Within PBEsol, Y2CrN3 (C2/m) is found to have a formation enthalpy of -1.2 eV/atom.
Nb$_{2}$SeS$_{3}$ (P$\bar{3}$m1, No. 164) was studied in r²SCAN+D3(BJ), where its formation enthalpy equals -1.2 eV/atom.
Ga$_{2}$AlNSb$_{2}$ (P3m1, No. 156) was studied in LDA, where its formation enthalpy equals 0.1 eV/atom.
La$_{2}$PAs (R$\bar{3}$m, No. 166) was studied in rMS-RPBEl, where its formation enthalpy equals -1.6 eV/atom.
Within BLYP, Mg3Sc2Au2Zn (P-4m2) (remark: doubtful: it includes the strain energy of another functional's geometry) is found to have a formation enthalpy of -0.5 eV/atom.
BaBe$_{2}$PAs (I4mm, No. 107) was studied in PBEsol, where its formation enthalpy equals -0.7 eV/atom.
Cs$_{2}$TeF$_{4}$Cl$_{2}$ (I4/mmm, No. 139) was studied in r²SCAN+D4, where its formation enthalpy equals -2.3 eV/atom.
YGe$_{2}$TaO$_{8}$ (I$\bar{4}$m2, No. 119) was studied in GAM (remark: doubtful: it includes the strain energy of another functional's geometry), where its formation enthalpy equals -2.1 eV/atom.